Calculations on a Zn atom (neighbours O at 1.90, 1.98 and 2.05 Å; H at 1.63 Å; nearest metal In at 3.26 Å; 1.63 Å from the defect) at an O vacancy holding two H (charge 0; as two H on metals; the missing O was bonded to 1 In, 1 Ga and 1 Zn; nearest metals Zn at 2.6 Å, In at 2.6 Å, Ga at 2.7 Å, Zn at 2.9 Å and Zn at 3.2 Å) in amorphous InGaZnO₄ with a low mass density of 5.53 g cm⁻³ with LAK ΔSCF on r²SCAN geometries (remark: not checked against measurements; a learned potential made the glass) yield a Zn 2p BE shift vs. mean Zn BE of the defect-free film of -0.15 eV.